Computed values

H2O* decomposition to OH* and H* on the (10-15) face of ruthenium carrying 1.8 acetylacetonate groups per square nanometer, 1.69 nm² cell, acac: acetylacetonate by harmonic transition-state theory on optB88-vdW//rev-vdW-DF2 (remark: the same calculation in rev-vdW-DF2 missed its lab check on clean surfaces' barriers; the barrier may be far too high, as the path may not begin at the reactant's lowest pose; any barrier to entering the layer is left out) -> decadic logarithm of the reactive sticking coefficient at 300 °C in the absence of blocking by the layer -1.0
the reaction RhCl(CO)2* → RhCl(CO)* + CO* on Rh(111) precovered with 9.9 Si per nm², 1.01 nm² cell by harmonic transition-state theory on optB88-vdW//rev-vdW-DF2 (remark: the same calculation in rev-vdW-DF2 missed its lab check on clean surfaces' barriers; may be too fast, as any rise to the separated fragments isn't counted) -> log10 of the reactive sticking coefficient at 300 °C 0.0
the reaction HCl* → Cl* + H* on Mo(110) precovered with 10.7 O per nm², 1.12 nm² cell by harmonic transition-state theory on optB88-vdW//rev-vdW-DF2 (remark: the same calculation in rev-vdW-DF2 missed its lab check on clean surfaces' barriers; the layer has a lower arrangement that the search missed; any barrier to entering the layer is left out; the saddle is mainly another motion than the bond's breaking) -> decadic logarithm of the reactive sticking coefficient at 300 °C in the absence of blocking by the layer -0.3
the reaction Ir(acac)3* → Ir(CH3C(O)CC(CH3)O)(acac)2* + H* on Ir(111) precovered with 3.7 NH per nm², 1.61 nm² cell, acac: acetylacetonate by harmonic transition-state theory on r2SCAN+rVV10//rev-vdW-DF2 (remark: the same calculation in rev-vdW-DF2 missed its lab check on clean surfaces' barriers; the layer rearranges into a higher form than its reference, and a lower one may exist; the search may have missed a lower arrangement of the layer; any barrier to entering the layer is left out; may be too fast, as any rise to the separated fragments isn't counted) -> decadic logarithm of the reactive sticking coefficient at 300 °C in the absence of blocking by the layer 0.0
the reaction AlH(CH3)2* → AlH(CH3)* + CH3* on Al-terminated θ-CuAl2(001) precovered with 21.9 Cu per nm², 1.46 nm² cell by harmonic transition-state theory on optB88-vdW//rev-vdW-DF2 (remark: the same calculation in rev-vdW-DF2 missed its lab check on clean surfaces' barriers; the layer has a lower arrangement that the search missed; the surface itself rearranges; counts from the reactant's rearranged layer; the top may be too high, as its layer is in a higher form than the reactant's; the layer is metastable) -> log10 of the reactive sticking coefficient at 300 °C 0.0
elementary reaction MoO2Cl2* → MoOCl2* + O* on Si-terminated MoSi2(112) (tetragonal phase) at a preadsorbed Si coverage of 16.9 nm⁻², supercell area of 1.24 nm² by harmonic transition-state theory on rev-vdW-DF2 (remark: this method missed its lab check on clean surfaces' barriers; the layer has a lower arrangement that the search missed; the saddle has no imaginary mode on a rigid slab; the surface itself rearranges; counts from the reactant's rearranged layer; the top may be too high, as its layer is in a higher form than the reactant's; the saddle is mainly another motion than the bond's breaking; may be too fast, as any rise to the separated fragments isn't counted; further bonds break past the saddle) -> log10 of the reactive sticking coefficient at 300 °C 0.0